First-principles data

Formula; Symmetry; Functional; Formation enthalpy [eV atom⁻¹]
rhombohedral Li2Pt3SN8; R-3m; PET-MAD-S 1.6 (machine-learned potential); 0.7